DFT results

Crystal & Space group & System & Theory & Result \\
\hline
Zr2BS & P63/mmc & - & r²SCAN+rVV10 & atomic volume 16 Å³/atom \\
(01-15)-oriented BiI3-type VBr3 surface & - & - & r²SCAN+rVV10 & surface energy 0.2 J/m2 \\
ZrAl2Ge & I4/mmm & - & r2SCAN meta-GGA & atomic volume 17 Å³/atom \\
CaCd2As2 & P-3m1 & elements: Ca and Cd & r2SCAN meta-GGA & formation energy E_f of the most favorable Ca–Cd swap defect 1.62 eV \\
Sc6Rh2Sn & Immm & - & r2SCAN meta-GGA & E_f -0.7 eV atom⁻¹ \\
BiV3O9 & C222_1 & - & r2SCAN meta-GGA & computed smallest valence-to-conduction band separation at the same k-point 2.95 eV \\
(11-20)-oriented Zr5CuSb3 surface & P6_3/mcm & - & r²SCAN+rVV10 & electron work function 4.1 eV \\
(01-12)-oriented EuGe2-type CaSi2 surface & P-3m1 & - & r²SCAN+rVV10 & surface energy 1.0 J/m2 \\
TaCu63 & Fm-3m & - & r2SCAN meta-GGA & shear modulus of elasticity 55 GPa; modulus of elasticity in tension 149 GPa \\
(110)-oriented chalcopyrite AgInTe2 surface & - & - & r2SCAN meta-GGA & r2SCAN molecular adsorption energy of CH4 -0.10 eV \\
HfTi5C4 & C2/m & (11-2) surface & DFT (PBEsol) & electron work function 3.9 eV \\
AgZnGaTe3 & I-42d & - & r²SCAN+rVV10 & conduction-band effective mass 0.10 m_e \\